{"compound": "reaction Ir(MeCp)(cod)* → Ir(MeCp)* + cod* on Ir(111) precovered with 1.2 (MeCp) per nm²", "system": "1.61 nm² cell, cod: 1,5-cyclooctadiene", "method": "harmonic transition-state theory on optB88-vdW//rev-vdW-DF2", "remark": "the same calculation in rev-vdW-DF2 missed its lab check on clean surfaces' barriers; a lower path, on which other bonds change too, may exist; DFT didn't follow the whole path; may be too fast, as any rise to the separated fragments isn't counted", "log10 k_fwd (s⁻¹) at 200 °C": -8.6, "log10 k_fwd (s⁻¹) at 300 °C": -4.7, "log10 k_fwd (s⁻¹) at 400 °C": -2.0, "log10 of the unblocked reaction probability per gas-surface encounter at 300 °C (no blocking by the layer)": -10.2}
{"compound": "amorphous Ga-Zn-O with Ga:Zn = 1:2", "system": "O atom (bonded to 4 Zn; 3.11 Å from the defect) at interstitial H (charge -1; as a hydroxyl; nearest metals Zn at 2.2 Å, Zn at 2.4 Å, Zn at 2.5 Å, Zn at 2.6 Å and Zn at 2.7 Å)", "method": "LAK on r²SCAN geometries", "remark": "such values missed their lab check; a learned potential made the glass; metals trap two of the electrons, and in HSE06 such forms are almost never as stable as charge +1; includes a lasting rearrangement of the glass", "C_Q (e²qQ/h) of ¹⁷O [MHz]": -1.43}
{"compound": "Al", "space_group": "Fm-3m", "system": "cleavage through a sheet of interstitial H in the (111) plane, 1.61 H per nm² or 1 per 9 primitive cells of the plane, neutral cell, cut between atomic planes 2.30 Å apart, with H in the crystal before cleaving", "method": "r²SCAN", "remark": "estimated from the stress that remains", "expansion perpendicular to the sheet [Å]": 0.06}
{"compound": "aqueous cleavage of the Zn-O bond of Zn(OH)(H2O)2-OZn(OH)(H2O)2 (a cluster model of an oxide of In, Ga, Zn or Sn, such as IGZO or ITO) by NH2OH (by its O)", "system": "3 additional explicit waters, etchant concentration 1 mol L⁻¹, via initial coordination of the entering ligand to the metal, not the lowest route located", "method": "r²SCAN-D4/SMD//B3LYP-D4", "remark": "this method missed its lab check; the metal has fewer neighbors than in many solids, so may react far more easily than its film; the metal may hold too few waters; ωB97M-V's barriers on metals are below measured ones; forms with a further bridge, which can be much lower, were left out", "largest free energy barrier at 25 °C measured from the reactants or any preceding minimum [kJ mol⁻¹]": 30.2}
{"compound": "monoclinic hafnium oxide", "space_group": "P21/c", "system": "Si replacing Hf complexed with Nb replacing Hf, charge -1, spin 1, about C1 symmetry, nucleus: O with 3 Hf at 2.11 to 2.24 Å and 1 Nb at 2.22 Å, 2.22 Å from the atom with the most spin", "method": "HSE06", "¹⁷O isotropic hyperfine coupling constant [MHz]": 0.61, "uniaxial hyperfine constant b of the oxygen-17 nucleus (A∥ = a + 2b) [MHz]": 1.71, "eQV_zz/h at the ¹⁷O nucleus [MHz]": -0.85, "quadrupolar asymmetry parameter ηQ": 0.41, "Voronoi atomic spin population ρ [electrons]": 0.066, "p-projected spin magnetization within the atom's PAW sphere [electrons]": 0.014}
{"compound": "cubic yttrium oxide", "space_group": "Ia-3", "system": "Sc replacing Y, Y site with O coordination number 6 and average bond distance 2.28 Å, supercell moment 0 μB for charge 0, 1 μB for charge -1", "method": "r²SCAN", "remark": "the host itself traps this carrier about as well; this method missed its lab check", "acceptor ionization energy (0/1-) [eV]": 4.63, "(0/1-) charge transition level below the CBM [eV]": 0.04}
{"compound": "α-cristobalite SiO2(101) surface with 4.9 single silanol groups per nm²", "system": "band of the rock of CH3 bonded to Si (mixed with the antisymmetric Si-C stretch of CH3 bonded to Si; motion of the slab's own bonds; the 3rd highest in wavenumber of 3 such; 2 modes per cell) at the reacting site before the step O-SiMe3* + SiH2Cl2 → O-SiH2Cl* + SiMe3Cl (earlier: SiMe3(NMe2) binds at O-H and loses NMe2 as HNMe2), 1.6 nm² supercell", "method": "rev-vdW-DF2", "remark": "such values missed their lab check in r2SCAN+rVV10; less sure, as it couples to atoms that were held", "intensity-weighted average harmonic wavenumber [cm⁻¹]": 659}
{"compound": "V_As–O complex near the Al2O3/cation-terminated In0.5Ga0.5As(001) interface", "system": "distance into In0.5Ga0.5As from interface 1: 2.0 Å (upper cation-terminated (001) face of In0.5Ga0.5As, Al2O3 overlayer)", "method": "HISS", "remark": "one site in one model; shallow levels aren't counted; includes a wider rearrangement of the stack", "lowest-energy charge state over the entire In0.5Ga0.5As bandgap [e]": 1}
{"compound": "am-InGaZnO4", "system": "H atom (neighbours Ga at 1.67 Å (which has 4 O), Zn at 1.72 Å (3 O); nearest O at 2.51 and 2.58 Å) at interstitial H (charge -1; as H on metal; nearest metals Ga at 1.7 Å, Zn at 1.7 Å, Zn at 2.7 Å, Ga at 3.3 Å and Ga at 3.3 Å)", "method": "LAK on r²SCAN geometries", "remark": "such values missed their lab check, which had only other elements; a learned potential made the glass; usually not the lowest form at this charge; includes a lasting rearrangement of the glass", "²H quadrupole coupling constant C_Q [MHz]": 0.085, "ηQ": 0.16}
{"compound": "elementary step CH3CH2I* → CH3CHI* + H* on CH2CHCHCH2-covered Mo(110) with 1.8 preadsorbed CH2CHCHCH2 per nm²", "system": "1.12 nm² surface supercell", "method": "rev-vdW-DF2", "remark": "this method missed its lab check on clean surfaces' barriers; the layer has a lower arrangement that the search missed; any barrier to entering the layer is left out; only an estimate, as no saddle converged; a reactant or product has no intact minimum; further bonds break past the saddle", "ETS relative to the gas-phase reactant [eV]": -1.02}
{"compound": "gaseous GaMe(O2CH)", "system": "name: (formato)(methyl)gallium", "method": "G0W0@ωB97X-D3(BJ)//ωB97X-D3(BJ)", "remark": "not checked against measurements", "BE of occupied level 1 (levels counted from the highest, degeneracies grouped) [eV]": 8.0, "BE of occupied level 2 (levels counted from the highest, degeneracies grouped) [eV]": 10.8, "BE of occupied level 3 (levels counted from the highest, degeneracies grouped) [eV]": 11.4, "BE of occupied level 4 (levels counted from the highest, degeneracies grouped) [eV]": 11.7, "BE of occupied level 5 (levels counted from the highest, degeneracies grouped) [eV]": 13.9, "BE of occupied level 6 (levels counted from the highest, degeneracies grouped) [eV]": 14.2}
{"compound": "amorphous Ga-Zn-O with Ga:Zn = 1:1", "system": "O atom (bonded to 1 Ga and 3 Zn; 3.63 Å from the defect) at interstitial H (charge +1; as a hydroxyl; nearest metals Ga at 2.4 Å, Zn at 2.4 Å, Ga at 2.7 Å, Ga at 2.7 Å and Zn at 2.9 Å)", "method": "LAK on r²SCAN geometries", "remark": "such values missed their lab check; a learned potential made the glass; includes a lasting rearrangement of the glass", "C_Q (e²qQ/h) of ¹⁷O [MHz]": 2.92}
{"compound": "wurtzite ZnO with Li on 25% of the cation sites and Ga on 25% of the cation sites", "system": "stress-free, one quasi-random Zn24Li12Ga12O48 cell, lowest unconstrained path found for polarization reversal in 48 formula units", "method": "r²SCAN", "remark": "not checked against measurements", "polarization reversal barrier [meV per formula unit]": 42.7}
{"compound": "6-fold site of α-AlF3(01-12)", "system": "reaction Al* + 3 F* + SiI4(g) → Al vacancy + AlF2I(g) + SiFI3(g) at a top Al atom (originally bonded to 6 F), surface unit cell of 1.92 nm²", "method": "r²SCAN+rVV10", "remark": "this method missed its lab check on which materials etch", "overall reaction energy per atom removed [eV]": 5.51}
{"compound": "Nb2O5 in non-crystalline form", "system": "reaction Nb-O + HF → Nb-F + H-O of one molecule with one Nb-O bond, one bond selected for low ETS, r = 1.79 Å, CN(attacked Nb) = 6 O, CN(leaving O) = 2 Nb, θ(Nb–O–Nb) = 144°", "method": "r²SCAN+rVV10", "remark": "a learned potential made the glass; the molecule falls apart with no barrier; the attacked bond doesn't fully break", "calculated Γ-point band gap of the product supercell [eV]": 3.32}
{"compound": "aluminum nitride (AlN)", "system": "N vacancy complexed with an Al vacancy, net magnetization 0 μB (q = 0), 1 μB (q = -1)", "method": "DD-r²SCAN", "remark": "a lower electronic state was found; such values missed their lab check", "vertical optical emission energy, conduction band to defect, charge 0 before capture [eV]": 2.34, "optical ionization energy (vertical) for electron detrapping from charge -1 [eV]": 5.13, "vertical luminescence energy for valence-band hole capture, initial defect charge -1 [eV]": 1.52, "vertical excitation energy from the VBM to the defect level, initial charge state 0 [eV]": 4.31}
{"compound": "reaction Ru(acac)2(CO)2* + O* → Ru(acac)(CO)2* + CH3C(O)2CHC(CH3)O* on Ru(10-11)", "system": "acac: acetylacetonate", "method": "harmonic transition-state theory on r²SCAN+rVV10//rev-vdW-DF2", "remark": "the same calculation in rev-vdW-DF2 missed its lab check on barriers; the saddle is only one stage's, and another may be higher; the barrier may be far too high, as the path may not begin at the reactant's lowest pose; DFT didn't follow the whole path", "common logarithm of the rate constant of the forward reaction in s⁻¹ per site, at 200 °C and unit coverages": -10.3, "common logarithm of the rate constant of the forward reaction in s⁻¹ per site, at 300 °C and unit coverages": -6.3, "common logarithm of the rate constant of the forward reaction in s⁻¹ per site, at 400 °C and unit coverages": -3.5, "log10 of the reverse rate constant in s⁻¹ at 300 °C, per site at unit coverages": -7.2}
{"compound": "monoclinic zirconia", "space_group": "P21/c", "system": "Y replacing Zr complexed with Sc replacing Zr, charge -1, spin 1/2, about C1 symmetry, nucleus: Y with 7 O at 2.16 to 2.36 Å, part of the defect, 2.36 Å from the atom with the most spin", "method": "PBEsol on HSE06 geometries", "remark": "this charge is never the stable one; the isotropic part lacks core polarization", "A_iso(⁸⁹Y) [MHz]": 3.00, "⁸⁹Y uniaxial hyperfine constant (A∥ − a_iso)/2 [MHz]": 0.06}
{"compound": "*CHCHCH decomposition to *C2H2 + *CH over the Ni/Si-terminated (010) facet of NiSi (lattice constants b < a < c)", "method": "harmonic transition-state theory on r²SCAN+rVV10//rev-vdW-DF2", "remark": "the same calculation in rev-vdW-DF2 missed its lab check on barriers; the barrier may be too low, as DFT didn't follow the whole path", "log10 k_fwd (s⁻¹) at 200 °C": 3.1, "log10 k_fwd (s⁻¹) at 300 °C": 4.8, "log10 k_fwd (s⁻¹) at 400 °C": 6.1, "log10 of the reverse rate constant in s⁻¹ at 300 °C, per site at unit coverages": 2.0}
{"compound": "surface-bound NiCl on aluminum-terminated Ni2Al3(10-11)", "method": "rev-vdW-DF2", "remark": "this method missed its lab check", "formation energy referenced to solid Ni and gas-phase HCl and H2 [eV]": -2.26}
{"compound": "reaction Ti(CH3CH(CH3)O)2N* → Ti(CH3CH(CH3)O)N* + CH3CH(CH3)O* on N/Ti-terminated TiN(100)", "method": "r²SCAN+rVV10//rev-vdW-DF2", "remark": "the same calculation in rev-vdW-DF2 missed its lab check", "forward barrier Ea,fwd, referenced to the adsorbed reactant [eV]": 1.81}
{"compound": "wet-etch step in which HF in water breaks the In-As bond of the InAs cluster model In(OH)2(H2O)-AsH2", "system": "6 additional explicit water molecules, 1 M etchant, pathway in which the metal first binds the incoming group", "method": "r²SCAN-D4/SMD//B3LYP-D4", "remark": "this method missed its lab check; the metal has fewer neighbors than in many solids, so may react far more easily than its film; the metal may hold too few waters; ωB97M-V's barriers on metals are below measured ones", "Gibbs free energy barrier at 25 °C (largest rise from the reactants or any preceding minimum, including off-path minima) [kJ mol⁻¹]": 84.9, "log10(k_Eyring/s⁻¹) per bond at 25 °C with 1 mol/L etchant": -2.1}
{"compound": "zircon-type hafnium silicate", "system": "Sb replacing Hf, net magnetization 1 μB (q = -4), 0 μB (q = -5)", "method": "r²SCAN", "remark": "one charge is never the lowest (negative U); it has rearranged away from the named sites; an unsure charge correction; this method missed its lab check", "(4-/5-) charge transition level above the VBM [eV]": 5.64, "(4-/5-) charge transition level below the CBM [eV]": 0.36}
{"compound": "atomic H adsorbed on Si-terminated C54-TiSi2(111) precovered with 1.7 C6H6 per nm²", "system": "1.82 nm² surface supercell", "method": "rev-vdW-DF2", "remark": "this method missed its lab check on clean surfaces", "formation energy relative to H2(g) [eV]": -0.25}